Computed values

Calculations on a vacancy of As next to interstitial H in zinc-blende GaAs (F-43m) (charge +1, spin 1/2, about Cs symmetry, nucleus: As with 4 Ga at 2.45 Å, 6.22 Å from the atom with the most spin) with HSE06 (remark: this charge is never the stable one; the isotropic part lacks core polarization; in a test radical the isotropic part was over 25% off the all-electron value) yield a principal HFCC A(⁷⁵As), smallest in magnitude of 47.4 MHz, a ⁷⁵As principal hyperfine coupling constant of intermediate magnitude of 48.7 MHz and a ⁷⁵As principal hyperfine coupling constant of largest magnitude of 64.2 MHz.